First-principles data

compound; symmetry; system; functional; ionization potential [eV]
ZnMgO2 (010); Pmmn; 8.5 Å thick film; GGA-PBEsol; 5.22
GaAs; -; (110)-cut slab, ≈8 Å thick, As → N substitution at the outermost As sites; revPBE; 4.68
InGaAl2P4; Cm; (010) surface, 5.9 Å film; GGA-PBE; 5.51
GeTe; -; (11-20)-cut slab, ca. 13 Å thick; GGA-PBE; 4.78